Computed values

## 1T-TiS2 in P-3m1, Nb on Ti's site
hybrid DFT (HSE06) results
remark: further charges may be stable
donor level (0/+1) above E_v: 0.40 eV
donor level (0/+1) below E_c: 0.22 eV

## W2Ba3O9 in No. 167, vacant W site (Va_W)
r2SCAN with HSE06 band edges results
donor level (0/+1) above E_v: 1.71 eV

## Ge(SeO3)2 in Pa-3, interstitial O
DD-RSH-CAM results
remark: further charges may be stable
double donor level (+1/+2) above E_v: 1.51 eV
double donor level (+1/+2) below E_c: 5.44 eV

## TaLi5O5 in No. 12, Ti dopant on a Ta site (Ti_Ta)
r2SCAN with HSE06 band edges results
donor level (0/+1) above E_v: 0.99 eV
double acceptor level (-2/-1) below E_c: 0.03 eV

## trirutile-type Ta2MgO6, W dopant on a Ta site (W_Ta)
r2SCAN with HSE06 band edges results
donor level (0/+1) above E_v: 3.41 eV
donor level (0/+1) below E_c: 1.00 eV
acceptor level (-1/0) above E_v: 3.85 eV
acceptor level (-1/0) below E_c: 0.55 eV
double acceptor level (-2/-1) above E_v: 3.98 eV
double acceptor level (-2/-1) below E_c: 0.42 eV

## ThNBr in No. 129, N interstitial (N_i)
r2SCAN+rVV10 with HSE06 band edges results
transition level (+3/+5) above E_v: 0.22 eV
transition level (+3/+5) below E_c: 3.41 eV

## Cd5TeS4 in No. 119, S interstitial (S_i)
r2SCAN+rVV10 with HSE06 band edges results
remark: further charges may be stable
transition level (0/+2) above E_v: 0.23 eV
transition level (0/+2) below E_c: 1.15 eV

## half-Heusler RhZrSb, N dopant on a Sb site (N_Sb)
hybrid DFT (HSE06) results
remark: further charges may be stable
transition level (-4/-3) above E_v: 1.23 eV
transition level (-4/-3) below E_c: 0.30 eV

## chalcopyrite CdSiSb2, vacant Si site (Va_Si)
hybrid DFT (HSE06) results
remark: further charges may be stable
transition level (-2/0) above E_v: 0.61 eV
transition level (-2/0) below E_c: 0.33 eV
triple acceptor level (-3/-2) above E_v: 0.77 eV
triple acceptor level (-3/-2) below E_c: 0.17 eV

## α-V2O5, F dopant on an O site (F_O), site 4e at 0.25 0.1 0.49
DD-RSH-CAM results
remark: further charges may be stable
donor level (0/+1) above E_v: 2.20 eV
donor level (0/+1) below E_c: 2.67 eV

## Cd2GeSiAs4 in No. 82, O dopant on an As site (O_As)
hybrid DFT (HSE06) results
remark: further charges may be stable
transition level (-1/+1) above E_v: 0.47 eV
transition level (-1/+1) below E_c: 0.53 eV

## Sb2Te3 in No. 12, Sb-on-Te antisite defect (Sb_Te), site 4i at 0.43 0 0.14
hybrid DFT (HSE06) results
remark: further charges may be stable
transition level (-1/+1) above E_v: 0.40 eV
transition level (-1/+1) below E_c: 0.12 eV

## γ-WO3, W interstitial (W_i)
r2SCAN with HSE06 band edges results
remark: further charges may be stable
triple donor level (+2/+3) above E_v: 2.86 eV
triple donor level (+2/+3) below E_c: 0.04 eV
double donor level (+1/+2) above E_v: 2.88 eV
double donor level (+1/+2) below E_c: 0.02 eV
donor level (0/+1) above E_v: 2.90 eV
donor level (0/+1) below E_c: 0.00 eV

## RhGeTe3 in No. 148, Br dopant on a Te site (Br_Te)
hybrid DFT (HSE06) results
remark: further charges may be stable
transition level (-1/+1) above E_v: 0.37 eV
transition level (-1/+1) below E_c: 0.22 eV

## Ge2TeSe in No. 160, Te-on-Ge antisite defect (Te_Ge), site 3a at 0 0 0.17
DD-RSH-CAM results
remark: further charges may be stable
transition level (-2/0) above E_v: 0.25 eV
transition level (-2/0) below E_c: 0.11 eV

## Zr2Pt2GaBi in I-42d, Ga vacancy
hybrid DFT (HSE06) results
triple acceptor level (-3/-2) above E_v: 0.91 eV
triple acceptor level (-3/-2) below E_c: 0.33 eV

## In2AsP in P-4m2, P vacancy
hybrid DFT (HSE06) results
remark: further charges may be stable
transition level (+1/+3) above E_v: 0.14 eV
transition level (+1/+3) below E_c: 0.75 eV
transition level (-1/+1) above E_v: 0.83 eV
transition level (-1/+1) below E_c: 0.05 eV

## Cu4SiP8 in No. 88, H interstitial (H_i)
hybrid DFT (HSE06) results
transition level (-1/+1) above E_v: 1.18 eV
transition level (-1/+1) below E_c: 0.75 eV

## GaAl2Sb3 in Cc, Sb vacancy, site 4a at 0.12 0.08 0.37
DD-RSH-CAM results
remark: further charges may be stable
transition level (-1/+1) above E_v: 0.46 eV
transition level (-1/+1) below E_c: 1.18 eV
transition level (-3/-1) below E_c: 0.62 eV

## Ba2Ca(BO3)2 in C2/m, B vacancy
hybrid DFT (HSE06) results
double donor level (+1/+2) above E_v: 0.52 eV

## Li4SrP2 in R-3m, interstitial Sr
r2SCAN with HSE06 band edges results
remark: further charges may be stable
double donor level (+1/+2) above E_v: 1.54 eV
double donor level (+1/+2) below E_c: 0.11 eV
donor level (0/+1) above E_v: 1.62 eV
donor level (0/+1) below E_c: 0.03 eV

## stannite SnZnAg2S4, vacant Zn site (Va_Zn)
hybrid DFT (HSE06) results
donor level (0/+1) above E_v: 0.04 eV
donor level (0/+1) below E_c: 1.30 eV

## orthorhombic Y2TiO5 in Pnma, interstitial Ti
hybrid DFT (HSE06) results
remark: further charges may be stable
donor level (0/+1) above E_v: 4.38 eV
donor level (0/+1) below E_c: 0.81 eV

## amorphous Ta2O5, interstitial Ag, mean over sites
DFT (r2SCAN) results
remark: the same calculation in HSE06 failed its lab check; a learned potential made the glass
triple donor level (+2/+3) above E_v: 0.11 eV
double donor level (+1/+2) above E_v: 0.49 eV
donor level (0/+1) above E_v: 3.69 eV
acceptor level (-1/0) above E_v: 3.54 eV
transition level (+1/+3) above E_v: 0.30 eV
transition level (-1/+1) above E_v: 3.61 eV